HSE06 on r2SCAN geometries predicts that an In atom (bonded to 5 O; to 6 O without the defect; 2.55 Å from the defect) at an O vacancy (charge +2; the missing O was bonded to 2 In and 1 Ga; nearest metals In at 2.6 Å, In at 2.6 Å, Zn at 2.8 Å, In at 2.9 Å and Ga at 3.1 Å) in amorphous InGaZnO4 (cooled at 270 K/ps) (remark: such values missed their lab check, which had only other elements; a learned potential made the glass) has a ¹¹⁵In C_Q of 292 MHz.